Simulation summary

When Hf2NbMn3 (P63/mmc) (double counting: fixed, bands: r2scan, kelvin: 600) is calculated with r2SCAN+DMFT at 600 K with a fixed double counting, the resistivity change with the assumed scattering rate scaled by 0.1 is 42 % and the electronic thermal conductivity κe in the paramagnetic state at 600 K from DMFT is 15.1 W/(m K).